alpha-CdSO₄, P = 2 GPa
functional: PET-OMAD-S (machine-learned potential)
shear modulus (Hill average): 28.87 GPa
Young's modulus (Hill average): 77.07 GPa
Poisson's ratio (Hill average): 0.335
longitudinal speed of sound in a polycrystal: 4.902 km/s
transverse speed of sound in a polycrystal: 2.442 km/s
elastic Debye temperature: 357.1 K

rhombohedral InPSnS in R3m, #160
functional: PET-OMat-S (machine-learned potential)
shear modulus (Hill average): 13.02 GPa
Young's modulus (Hill average): 34.39 GPa
elastic constant C11: 74.93 GPa
elastic constant C12: 55.59 GPa
elastic constant C13: 11.13 GPa
elastic constant C33: 32.45 GPa

cubic CsPN₂ in Fd3̄m, #227
functional: PET-OMat-S (machine-learned potential)
shear modulus (Hill average): 115.5 GPa
Young's modulus (Hill average): 281.6 GPa
elastic constant C11: 263.1 GPa
elastic constant C12: 118.6 GPa
elastic constant C44: 158.3 GPa
Poisson's ratio (Hill average): 0.219

orthorhombic Sc₄As₃S in Cmmm, #65
functional: PET-MAD-S 1.6 (machine-learned potential)
shear modulus (Hill average): 58.91 GPa
Young's modulus (Hill average): 143.7 GPa
Poisson's ratio (Hill average): 0.219
longitudinal speed of sound in a polycrystal: 5.992 km/s
transverse speed of sound in a polycrystal: 3.593 km/s
elastic Debye temperature: 437.0 K